First-principles data

According to HSE06, Gd3RuO7 (Cmcm) has a theoretical least direct gap of 2.42 eV.

According to r2SCAN+rVV10, ordered MoTe1.5Se0.5 (P6_3/mmc, hexagonal) has a shear modulus of 29 GPa and a Young's modulus of 71 GPa.

According to r2SCAN, the (021) surface of Ir3Al5 (C2/c) has a work function of 4.1 eV.

At the r2SCAN level, the (120) surface plane of Al3Ho2 (Fdd2, orthorhombic) shows a surface energy of 1.3 J/m².

According to PBEsol, Al2Fe3Si3 (P-1, triclinic) has a density of 5.32 g/cm³ and an energy above competing phases of -31 meV/atom.

At the a fit to the RPA's screening (on r2SCAN's bands) level, ordered Cd0.25Zn0.75O (P3m1, trigonal) shows an inverse range of the screening of 1.35 Å⁻¹.

According to r2SCAN, Zr2GeTe (P6_3/mmc, hexagonal) has a volume of 23 Å³ per atom.

According to r2SCAN, a neutral copper monovacancy (V_Cu) in Cu4PtZr (F-43m, cubic) has a change of the net moment by a vacancy of 0.00 μB.

At the r2SCAN+rVV10 level, SnZrY (P4/nmm, tetragonal) shows a shear modulus of 39 GPa and a Young's modulus of 100 GPa.

At the r2SCAN level, Co3Pb5Ge (C2/m) shows a bulk modulus of 75 GPa.

At the r2SCAN+rVV10 level, AuCdCsS2 (Cmme, orthorhombic) shows a shear modulus of 11 GPa and a Young's modulus of 28 GPa.

At the r2SCAN+rVV10 level, SnCdLi2Se4 (I-42m, tetragonal) (remark: with most of the surface rearranged) shows a share of the equilibrium shape on {001} of 21 %.